{"compound": "melt-quenched amorphous InGaZnO₄ (quench rate 270 K/ps)", "system": "In atom (with a share of the trapped electrons; neighbours O at 2.22, 2.32 and 2.52 Å; nearest metal Zn at 3.06 Å; 3.89 Å from the defect) at interstitial H (charge -1; as a hydroxyl; nearest metals Zn at 2.4 Å, Ga at 2.4 Å, Ga at 2.8 Å, Ga at 3.4 Å and Ga at 3.6 Å)", "method": "HSE06 on r2SCAN geometries", "remark": "such values missed their lab check, which had only other elements; a learned potential made the glass; metals trap two of the electrons, and in HSE06 such forms are almost never as stable as charge +1; includes a lasting rearrangement of the glass", "quadrupole coupling constant C_Q of ¹¹⁵In [MHz]": -277, "electric-field-gradient (EFG) asymmetry η": 0.51}